First-principles data

amorphous In-Ga-Zn-O (In:Ga:Zn = 3:1:1), interstitial H (charge 0; as H on metal; nearest metals Zn at 1.7 Å, Zn at 2.0 Å, In at 2.9 Å, In at 3.0 Å and In at 3.2 Å) by HSE06 hybrid DFT (remark: not checked against measurements; a learned potential made the glass; the structure isn't a minimum in HSE06) => energy relative to the mean of the two neighbouring charge states, positive if this form is never stable, counting only the hydride at -1 2.08 eV
amorphous In-Ga-Zn oxide (In:Ga:Zn = 3:2:1), O vacancy with one H 3.4 Å away (charge 0; as H on metal; the missing O was bonded to 2 In and 2 Ga; the metals nearest to the vacant site are Ga at 1.9 Å, In at 2.0 Å, Zn at 2.2 Å, Ga at 2.9 Å and Zn at 3.7 Å) by HSE06 hybrid DFT (remark: not checked against measurements; a learned potential made the glass; a separate and much higher structure than the next lower charge's) => ΔE vs. the mean of the q+1 and q−1 charge states (state q never stable if ΔE > 0) 2.13 eV
a-InGaZnO4, O vacancy with one H 4.1 Å away (charge 0; as H on metal; the missing O was bonded to 2 In, 1 Ga and 1 Zn; the metals nearest to the vacant site are In at 1.9 Å, In at 2.1 Å, Zn at 2.2 Å, Ga at 3.3 Å and Ga at 3.4 Å) by HSE06 hybrid DFT (remark: not checked against measurements; a learned potential made the glass; it may ionize in a larger cell) => ΔE vs. the mean of the q+1 and q−1 charge states (state q never stable if ΔE > 0) 0.79 eV
amorphous InZnO_x (In/Zn = 2/1), O vacancy holding one H (charge 0; as H on metal; the missing O was bonded to 3 In; nearest metals In at 1.8 Å, In at 2.3 Å, In at 2.3 Å, Zn at 3.1 Å and In at 3.5 Å) by HSE06 hybrid DFT (remark: not checked against measurements; a learned potential made the glass; it may ionize in a larger cell) => ΔE vs. the mean of the q+1 and q−1 charge states (state q never stable if ΔE > 0) 1.65 eV
amorphous InGaO_x (In/Ga = 3/1), O vacancy (charge +1; the missing O was bonded to 1 In and 2 Ga; nearest metals Ga at 1.7 Å, Ga at 2.2 Å, In at 2.2 Å, In at 3.2 Å and Ga at 3.2 Å) by HSE06 hybrid DFT (remark: not checked against measurements; a learned potential made the glass) => ΔE vs. the mean of the q+1 and q−1 charge states (state q never stable if ΔE > 0) 1.01 eV